Calculated properties

isolated (100)-oriented GaN film with 6 cation layers, taken from the body-centred tetragonal P42/mnm structure, 5.5 × 5.5 × 3.2 Å cell setting, 2×1 lateral supercell, uptake of 4 H2O per 35 Å² of each surface
functional: r²SCAN+rVV10
remark: not checked against measurements
in-plane surface stress τ in the direction of the 6.38 Å cell vector (positive in tension): -2.14 N/m
tension-positive surface stress at right angles to the cell's 6.38 Å side: -1.47 N/m
absolute off-diagonal component of the surface stress tensor, with one axis along the 6.38 Å cell edge: 0.08 N/m